Crystal; System; Functional; Calculated band gap [eV]
Ga3TeSe2; ultrathin sheet; HSE06 hybrid DFT; 2.37